Simulation summary

[DFT-r2SCAN] Sc4Ir2In5 (space group P2/m, #10): formation energy from the elements = -0.68 eV per atom
[r2SCAN+rVV10] YbAg3Cl6 (space group P-1, #2): formation energy from the elements = -1.36 eV per atom
[DFT-r2SCAN] La4CmN5 (space group I4): formation energy from the elements = -1.53 eV per atom
[DFT-r2SCAN] Ti3MoIn2 (space group Cmmm, #65): formation energy from the elements = -0.26 eV per atom
[r2SCAN+rVV10] SnF2 (space group P-3m1, #164): formation energy from the elements = -2.33 eV per atom; vs measured: SnF2 (C2/c): formation enthalpy = -648.5 kJ/mol (298.15 K)
[DFT-r2SCAN] Sc7Au2S2 (space group Imm2): formation energy from the elements = -1.09 eV per atom
[DFT-r2SCAN] LuFe2 (space group P6_3/mmc, #194): formation energy from the elements = -0.04 eV per atom
[DFT-r2SCAN] PdPt2Zn (space group P4/mmm, #123): formation energy from the elements = -0.35 eV per atom